Formula	Symmetry	Case	Theory	Result
ScI3	R-3	sheet, 3 layers	MACE-MPA-0+D3(BJ) (machine-learned potential)	cleavage energy 0.25 J m-2
RuCoNi6Si8	Pm	Al substituting for Si (site 7 of 8), 1 in 16	PBEsol	substitution energy 0.25 eV